{"compound": "BaPbHf2O6", "space_group": "#25", "method": "DFT-HSE06", "calculated band gap [eV]": 4.89}
{"compound": "ZrPtS2Se2", "space_group": "#156", "method": "r2SCAN+D3(BJ)", "remark": "without LO-TO splitting", "top optical phonon [cm-1]": 328}